## VSb2 (vanadium diantimonide) in I4/mcm
r²SCAN results
average Bader charge of V: 0.87 e
average Bader charge of Sb: -0.44 e

## Ce2 Cl6 Rb1 in C2/c
r2SCAN+U results
magnetization M: 0.33 μB per atom

## C28H32CdN2O4P2S4 in P-1
r2SCAN+rVV10 results
energy separation ΔE to the next valence band: 0.39 eV

## Cr1 K1 O8 Se2 in C2/m
r²SCAN results
me*[010]: 1.1 m0
electron effective mass at 2° from the a axis: 2.6 m0
electron effective mass me* at 2° from the (001) normal: 48 m0